Calculated properties

* Ni8GaGe2 (C2/m): r2SCAN ρλ figure of merit along the worst transport axis 10.7 ×10⁻¹⁶ Ω m²
* AgCu<sub>3</sub> (Pmmm, orthorhombic): r2SCAN average net Bader charge per Cu atom 0.04 e, average net Bader charge per Ag atom -0.13 e
* Pt<sub>8</sub>Y<sub>3</sub>La (P3m1, trigonal): r2SCAN La 5d orbital occupancy per atom 2.3, lanthanum 5d band centre (filled states only, Fermi level at zero) -3.23 eV, La 4f orbital occupancy per atom 0.2, lanthanum 4f band centre (filled states only, Fermi level at zero) -2.49 eV, Y 4d orbital occupancy per atom 2.0, yttrium 4d band centre (filled states only, Fermi level at zero) -3.08 eV
* Ba3Au4 (R-3): r2SCAN intraband plasma frequency 2.31 eV, square root of the mean-square Fermi velocity 3.20 ×10⁵ m/s, resistivity–mean free path product (ρλ) 31.7 ×10⁻¹⁶ Ω m², smallest intraband plasma frequency 2.28 eV, highest plasma frequency ω<sub>p</sub> in any direction 2.36 eV, ρλ product along the best axis 30.3 ×10⁻¹⁶ Ω m²
* CaMg2FeH8 (P-3m1): HSE06 theoretical electronic band gap 3.58 eV
* Ba4Pt3Ga (Pmm2): r2SCAN principal EFG component V<sub>zz</sub> at the Ga site 8.91 ×10²¹ V/m², (V<sub>xx</sub> − V<sub>yy</sub>)/V<sub>zz</sub> at the Ga site 0.20, unsigned quadrupole coupling constant (QCC) of Ga 36.8 MHz, highest pure quadrupole resonance frequency of gallium 18.5 MHz
* LaYCrN4 (P21/m): HSE06 theoretical electronic band gap 2.41 eV
* Co<sub>2</sub>CuCaF<sub>8</sub> (Cmmm, orthorhombic): r2SCAN+U average net Bader charge per Ca atom 1.69 e, average net Bader charge per Cu atom 1.43 e, average net Bader charge per Co atom 1.56 e, average net Bader charge per F atom -0.78 e
* Pd<sub>2</sub>Mg<sub>2</sub>Si (C2/c, monoclinic): r2SCAN average volume per atom 16.8 Å³/atom
* orthorhombic perovskite USrO<sub>3</sub>: r2SCAN+U magnetic moment 0.40 Bohr magnetons per atom
* lithium tetrafluoronickelate(II) (Imma, orthorhombic): r2SCAN+U magnetic moment 0.00 Bohr magnetons per atom
* UTl<sub>2</sub>RbSe<sub>4</sub> (P2/m, monoclinic): r2SCAN+rVV10 E<sub>hull</sub> 66 meV/atom, cohesive energy of the solid 3.81 eV atom⁻¹, density 6.85 g cm⁻³, energy of formation including the spin-orbit interaction -0.994 eV atom⁻¹